Simulation summary

compound & symmetry & functional & magnetic moment [μB per atom] \\
\hline
La$_2$Ru$_3$Co & R$\bar{3}$m & DFT-PBEsol & 0.12 \\
Rb$_2$MoCl$_4$Br$_2$ & I4/mmm & r2SCAN+SOC & 0.22 \\